CdHgSSe [P3m1, trigonal] | PBEsol | bulk modulus B: 55 GPa